Simulation summary

At the r2SCAN+rVV10 level, amorphous AsTeSe (atomic ratio As:Te:Se = 38:25:37) (remark: a learned potential made the glass; this method failed its lab check; its conductivities tend to be low) shows a kAF (T = 300 K) of 0.139 W/mK and a thermal diffusivity at room temperature of 0.108 mm²/s.

According to r2SCAN+rVV10, amorphous Si–La–O (21.7 at.% Si, 13.9 at.% La and 64.3 at.% O) (remark: a learned potential made the glass; this method failed its lab check; its conductivities tend to be low) has a kAF (T = 300 K) of 0.645 W/mK and a thermal diffusivity at room temperature of 0.326 mm²/s.

According to r2SCAN+rVV10, amorphous Al–La–O–N (33 at.% Al, 12.2 at.% La, 29.1 at.% O and 25.8 at.% N) (remark: a learned potential made the glass; this method failed its lab check; its conductivities tend to be low) has a kAF (T = 300 K) of 0.900 W/mK and a thermal diffusivity at room temperature of 0.415 mm²/s.

At the r2SCAN+rVV10 level, amorphous Si–La–O (25.5 at.% Si, 9.4 at.% La and 65.1 at.% O) (remark: a learned potential made the glass; this method failed its lab check; its conductivities tend to be low) shows a kAF (T = 300 K) of 0.679 W/mK and a thermal diffusivity at room temperature of 0.361 mm²/s.